Calculated properties

r2SCAN-D4/SMD//B3LYP-D4 with 12 explicit outer waters run on aqueous speciation reaction [Ge(OH)4] + C2H5NO2 = [Ge(C2H4NO2)(OH)3] + H2O, ligand, in any protonation state: acetohydroxamate (remark: not checked against measurements, and ωB97M-V/SMD's mean absolute error on binding constants is 1.8 log units) finished: log K value for the reaction at 25 °C = 1.8
RPBE//rev-vdW-DF2 run on CH2NH* → CH2N* + H* on the Si-terminated C54-TiSi2(111) surface finished: E_TS − E_IS, with the adsorbed reactant as initial state = 1.32 eV, apparent activation barrier, referenced to the gas-phase reactant = 0.34 eV